Computed values

Formula & Symmetry & System & Theory & Remark & Result \\
\hline
gas-phase reaction WOI4 → WOI3 + I & - & - & r2SCAN-D4//PBE0-D3(BJ) & - & bond dissociation enthalpy at 298 K 129.7 kJ/mol \\
P(CH$_{3}$)$_{3}$ adsorbed on the Cu (111) facet & - & - & r2SCAN+rVV10//rev-vdW-DF2 & the same calculation in rev-vdW-DF2 missed its lab check on binding energies & harmonic free energy of adsorption at 10 Pa (200 °C) -0.52 eV; harmonic free energy of adsorption at 10 Pa (300 °C) -0.27 eV; harmonic free energy of adsorption at 10 Pa (400 °C) -0.03 eV \\
zinc-blende GeSi & F-43m & interstitial O, ordered model, neutral, 1e20 defects/cm³ & HSE06 (partly with r2SCAN force constants) + T-matrix and Boltzmann transport & the same calculation in r2SCAN missed its lab check; from a small supercell, whose images affect the defect strongly; the real, disordered material conducts heat much less well; rough, as an atom is too loosely held to be harmonic & mean phonon-defect scattering rate from the force-constant change alone (0.5 THz) 0.0025 ns⁻¹; mean phonon-defect scattering rate from the force-constant change alone (1 THz) 0.17 ns⁻¹; mean phonon-defect scattering rate from the force-constant change alone (1.5 THz) 45 ns⁻¹; mean phonon-defect scattering rate from the force-constant change alone (2 THz) 7.1 ns⁻¹; mean phonon-defect scattering rate from the force-constant change alone (3 THz) 49 ns⁻¹; mean phonon-defect scattering rate from the force-constant change alone (4 THz) 29 ns⁻¹ \\
cubic MgO (magnesia) & Fm$\bar{3}$m, cubic & shear displacement of 1/2[1$\bar{1}$0] across the (110) slip plane & DFT (r2SCAN) & not checked against measurements & unstable stacking fault energy (relaxed only along the normal) 1108 mJ/m²; fraction of the slip at the energy's maximum (relaxed only along the normal) 0.5; greatest restoring stress (relaxed only along the normal) 14.28 GPa \\
($\bar{1}$11) face of bare monoclinic ZrO$_{2}$ & - & ordered monolayer of the thiol C12H10S (R-SH → RS* + H*, R = biphenyl-4-yl, H* on a surface anion), coverage 4.51 molecules nm⁻², 2 per surface cell & r2SCAN+rVV10 on rev-vdW-DF2 geometries & not checked against measurements; protons moved, so the layer isn't quite the equation's product & reaction energy per molecule (from the uncoated surface and the gas, negative if favourable) -1.77 eV \\
non-crystalline In-Ga oxide of metal composition In:Ga = 1:1 & - & H atom (neighbours Ga at 1.58 Å (which has 3 O), In at 2.29 Å (5 O); nearest O at 2.75 and 2.84 Å) at an O vacancy holding one H (charge 0; as H on metal; the missing O was bonded to 2 In and 1 Ga; nearest metals Ga at 1.8 Å, In at 2.3 Å, In at 2.6 Å, In at 3.7 Å and In at 3.7 Å) & HSE06 on r2SCAN geometries & not checked against measurements; a learned potential made the glass; it may ionize in a larger cell; this form is never the stable one in HSE06 & isotropic ¹H hyperfine coupling 12.1 MHz; principal ¹H hyperfine value (smallest in size) 7.3 MHz; principal ¹H hyperfine value (middle in size) 7.6 MHz; principal ¹H hyperfine value (largest in size) 21.4 MHz \\
*CH$_{3}$CH$_{2}$C(O)CHCHCHCH → *CH$_{3}$CH$_{2}$C(O)CHCHCHC + *H over Ru(0001) & - & - & optB88-vdW//rev-vdW-DF2 & the same calculation in rev-vdW-DF2 missed its lab check & activation barrier from the adsorbed reactant 0.36 eV \\
organosilicate glass (SiCOH) with 25% of its bridges as Si-CH$_{2}$-Si (Si$_{32}$C$_{16}$O$_{48}$H$_{32}$ model) & - & reaction Si-O + H2O → Si-OH + H-O of one molecule with one Si-O bond, lowest obtained in a survey of bonds of the same type & r2SCAN on r2SCAN+rVV10 geometries & barely checked against measurements; the glass is a bond-switching model; probably about 0.2 eV too low, to judge by coupled cluster on molecules & transition-state energy (relative to the free gas and the empty glass) 0.94 eV \\
free pair of neutral sulfur and technetium atoms & - & lowest-energy state found, classical scattering from the repulsive branch, as a function of c.m. collision energy & scalar-relativistic r2SCAN & not checked against measurements & momentum-transfer cross section (at 100 eV) 3.73 Å²; momentum-transfer cross section (at 300 eV) 2.33 Å²; momentum-transfer cross section (at 1000 eV) 1.19 Å²; momentum-transfer cross section (at 3000 eV) 0.574 Å² \\
gaseous AlF2 & - & name: aluminium difluoride & ωB97M-V//ωB97X-D3(BJ) & - & change in the cation's energy on relaxing from the neutral's geometry -0.90 eV; change in the anion's energy on relaxing from the neutral's geometry -0.26 eV \\
Si (elemental silicon) & - & Ca$_\text{i}$, charge +1, spin 1/2, about C3v symmetry, nucleus: Si with 4 Si at 2.36 Å, 7.07 Å from the atom with the most spin, mean of 3 alike & DD-PBE0 on HSE06 geometries & probably depends on the cell's size & net spin on the atom (in its Voronoi cell) 0.002 electrons \\
amorphous SiO$_{2}$ surface with an OH density of 4.1 nm⁻² & - & tricarbonyl(trimethylenemethane)ruthenium adsorbed on a full inhibitor layer of trimethoxy(propyl)silane (bound by Si(nPr)(OMe)3 + H* → SiC5H13O2* + CH4O; 2.8 per nm²), less one molecule per cell,, in-plane cell area 1.45 nm² & HSE06-D3(BJ)//r2SCAN+rVV10 & not checked against measurements; one patch of a glass that a learned potential made; the slab has a lower form & molecular adsorption energy (negative if bound) -0.84 eV \\
interstitial H near the interface of SiO2 on the polar faces of 4H-SiC & - & 1.1 Å into the amorphous SiO2 from interface 2, the C face, (000-1), of 4H-SiC against SiO2, bonded to 1 O at charge +1, bonded to 1 O at charge -1, Fermi level at the VBM of 4H-SiC, against H2 molecules & DFT (r2SCAN) & one site in one model; probably a metastable form; not checked against measurements & formation energy (charge 0) 1.59 eV \\
CH* → C* + H* on Mo(321) & - & - & harmonic transition-state theory on rev-vdW-DF2 & this method missed its lab check on barriers & log10 of the forward rate constant in s⁻¹ (200 °C) 6.0; log10 of the forward rate constant in s⁻¹ (300 °C) 7.2; log10 of the forward rate constant in s⁻¹ (400 °C) 8.1; log10 of the backward rate constant in s⁻¹ (300 °C, per site at unit coverages) 5.2 \\
a-SiCN:H with 21 at.% H (modeled as Si$_{46}$N$_{32}$C$_{26}$H$_{28}$) & - & reaction Si-C + H2O → Si-OH + H-C of one molecule with one Si-C bond, attack on Si bonded to 2 N and 2 C, cleaving one typical 1.9 Å bond to C that carries 2 H and 2 Si, at 107°, 110° and 112° to that bond & transition-state theory on r2SCAN+rVV10 & not checked against measurements; the glass is a bond-switching model; other bonds change too; this glass's gap and easiest reactions may be those of defects; includes the molecule's move from another atom, where it may react more easily; no tunnelling or back reaction & log10 of the rate constant in s⁻¹ (once the molecule is beside the bond, 400 °C) 2.9; log10 of the rate constant in s⁻¹ (once the molecule is beside the bond, 900 °C) 7.4 \\
TiSi2 & Fddd & dissolved W, rich limits set by the pure elements or spontaneous vacancies, ignoring other compounds & PBEsol on r2SCAN geometries & the same calculation in r2SCAN missed its lab check & equilibrium activation energy of diffusion by Ti vacancies, from its most stable site (Ti-rich) 9.58 eV; equilibrium activation energy of diffusion by Ti vacancies, from its most stable site (Si-rich) 7.57 eV \\
gaseous Ti(C11H19NSi)Cl2 (C11H19NSi has SMILES CC(C)(C)[N-][Si](C)(C)c1ccc[cH-]1) & - & from the crystal with space group P-1, 2 formula units per primitive cell, an ordered model of a disordered crystal & rev-vdW-DF2 & - & dipole moment 3.77 D; mean Ti-Cl bond length 2.255 Å; mean Ti-N bond length 1.927 Å; mean Ti-C bond length 2.372 Å \\
In-Ga-Zn oxide (amorphous, 3:2:1 metal atomic ratio) & - & O atom (bonded to 1 In and 2 Ga; 2.70 Å from the defect) at an O vacancy (charge +2; the missing O was bonded to 2 In and 1 Ga; nearest metals In at 2.2 Å, Ga at 2.3 Å, In at 2.6 Å, In at 3.0 Å and Ga at 3.4 Å) & LAK on r2SCAN geometries & such values missed their lab check; a learned potential made the glass & quadrupole coupling C_Q of ¹⁷O 5.31 MHz \\
the first transition state in the aqueous cleavage of the Si-O bond of Si(OSiH3)2(OH)-OSiH3 (a cluster model of SiO2) by HF2⁻ & - & 3 further explicit waters, etchant at 1 mol/L, associative path; at this point: Si-F forms and 2 H transfers & ωB97M-V/SMD//B3LYP-D4 & - & Si-O Wiberg bond order (bond to the leaving group) 0.65; intrinsic atomic orbital charge on the central Si 1.90 e; intrinsic atomic orbital charge on the leaving O -1.03 e; Si-F Wiberg bond order (forming bond) 0.18 \\
tetragonal Pt$_{2}$Si (diplatinum silicide) & I4/mmm, tetragonal & random substitution of platinum by silicon, c = 6.1/100 per lattice site, or 9% relative to Pt sites only, static ions, directional average & PBEsol + Kubo-Greenwood & not checked against measurements; over 15% unsure, as the sampled cells differ; spin-orbit coupling, which is left out, would probably raise it; even the perfect host changes shape in PBEsol, so it may not keep this structure; many defects may have changed form on relaxing; a cell changed shape, which a film might not allow & residual resistivity 70.3 μΩ cm; residual resistivity per defect concentration 12 μΩ cm per % of sites \\
Ge(100)-(2×1), with one H on each dimer atom & - & surface Ge atom (bonded to 4 Ge; 1.3 Å below the surface's top heavy atom; one of 8 alike) & r2SCAN+rVV10 & - & shortest bond length Ge-Ge 2.44 Å; longest bond length Ge-Ge 2.48 Å \\
non-crystalline In-Zn oxide of metal composition In:Zn = 1:5 & - & O atom (bonded to 4 Zn at 1.90 to 2.02 Å), quenched, defect-free, sample ID 2 & HSE06 on r2SCAN geometries & such values missed their lab check; a learned potential made the glass & quadrupole coupling C_Q of ¹⁷O 2.23 MHz \\
N-adsorbed RuAl(110) (θ = 16.0 N/nm², initially adsorbate-free surface) & - & 1.00 nm² slab cell & rev-vdW-DF2//r2SCAN+rVV10 & a rebuilt layer, which a real surface needn't reach; r2SCAN+rVV10 missed its lab check on level shifts; r2SCAN+rVV10's magnetism here may be an artefact & work function 3.81 eV; change in work function from the unmodified surface -1.12 eV \\
Hf & P63/mmc & interstitial Ru & RPBE on r2SCAN geometries & not checked against measurements & solution energy (against bulk Ru) 1.51 eV \\